Simulation summary

scheelite LuVO4, ε_biax = -1.2% in the (110) plane | r²SCAN | theoretical smallest direct gap 2.876 eV [experiment: unstrained LuVO4 (I41/amd): band gap = 3.8 eV (single crystal)]
TiAuIn in F-43m, No. 216 | GGA-PBEsol | hole mass (harmonic mean over directions) 0.961 m_e | shear modulus (Hill average) 46.39 GPa | Young's modulus (Hill average) 123.2 GPa | elastic constant C11 165.1 GPa | elastic constant C12 96.72 GPa
In5GaSe3S3 in P3m1, +0.75% biaxial strain in the (0001) plane | LDA | theoretical band gap 0.22 eV
SrVF6 in R-3m, No. 166, at the lattice parameters of BaVF6 | r²SCAN | lowest optical phonon at the zone centre (negative if imaginary) -725.3 cm⁻¹
kagome FeGe, -3.6% axial strain in the [1-100] direction | HSE06 | lowest optical phonon at the zone centre (negative if imaginary) 94.80 cm⁻¹
Ra2LaMoO6 in Fm-3m, No. 225, -1.5% (001) biaxial strain, out-of-plane dimension fixed | r²SCAN | theoretical band gap 0.00 eV
GeAs2Te4 in R-3m, No. 166, -3.6% strain along [1-100], no Poisson relaxation | CAM-B3LYP | theoretical band gap 1.65 eV
LiCuS in P-6m2, No. 187 | LDA | lowest optical phonon at the zone centre (negative if imaginary) 133.8 cm⁻¹